## Ti3Pt2Ga2 in C2/m
r²SCAN results
net spin moment: 0.0 μB/atom

## ordered NbTe0.5Se1.5 in P3m1
r2SCAN+rVV10 results
net spin moment: 0.3 μB/atom

## Bi3SnO7 in C2221
r²SCAN results
net spin moment: 0.0 μB/atom

## Na2CuAlF7 in Imma
r²SCAN results
net spin moment: 0.0 μB/atom

## FeIrSi in Pnma
r²SCAN results
net spin moment: 0.9 μB/atom

## CsMnTc2O8 in C2/m
r²SCAN results
net spin moment: 0.3 μB/atom

## HfNb3Co8 in P3m1
r²SCAN results
net spin moment: 1.0 μB/atom

## CuFeO3 in R-3
r2SCAN+U results
net spin moment: 0.6 μB/atom

## Mn3Al in Pmmm
r²SCAN results
net spin moment: 0.0 μB/atom

## sodium vanadium jarosite (NaV3(SO4)2(OH)6)
r2SCAN+U results
net spin moment: 0.2 μB/atom

## Mo4MnSiB2 in I4/mcm
r²SCAN results
net spin moment: 0.0 μB/atom

## Li3Pa2TiSe6 in C2/m
r²SCAN results
net spin moment: 0.0 μB/atom